Simulation summary

| Crystal | Symmetry | System | Functional | Remark | Result |
|---|---|---|---|---|---|
| quartz (O2Si) | P3221 | Os_Si defect, N↑ − N↓ equivalent to 0 μB at q = 0 and 1 μB at q = -1, higher-lying local minimum at q = -1 | DFT-r2SCAN | the spin is unsure; a lower electronic state was found | ΔQ (0/-1) 5.49 amu^½ Å; maximum ionic displacement between the 0 and -1 charge states 0.50 angstrom |
| α-GeTe | - | Bi_Te defect, chemical potentials referenced to the elemental phases | DFT-HSE06 | not checked against measurements | E_form (EF at midgap) 0.69 eV; most stable charge state with the Fermi level at midgap -1 e; E_f(q = -1, EF = E_VBM) 1.05 eV |
| amorphous InZnO_x (In/Zn = 1/1) | - | O atom (bonded to 2 In and 2 Zn; 3.06 Å from the defect) at an O vacancy (charge +2; the missing O was bonded to 4 In; nearest metals In at 2.1 Å, In at 2.3 Å, In at 2.3 Å, In at 2.6 Å and Zn at 3.0 Å) | DFT-r2SCAN | such values missed their lab check; a learned potential made the glass | nuclear quadrupole coupling constant C_Q of ¹⁷O 3.09 MHz; quadrupole asymmetry parameter η 0.68 |
| amorphous In-Ga-Zn-O (In:Ga:Zn = 4:2:3) | - | O atom (bonded to 1 In, 1 Ga and 2 Zn; 2.87 Å from the defect) at an O vacancy holding one H (charge -1; as H on metal; the missing O was bonded to 3 In; nearest metals In at 1.7 Å, In at 2.1 Å, In at 2.3 Å, Ga at 3.0 Å and Zn at 3.1 Å) | DFT-r2SCAN | such values missed their lab check; a learned potential made the glass; it may ionize in a larger cell; metals trap two of the electrons, and in HSE06 such forms are almost never as stable as charge +1 | nuclear quadrupole coupling constant C_Q of ¹⁷O 1.96 MHz; quadrupole asymmetry parameter η 0.33 |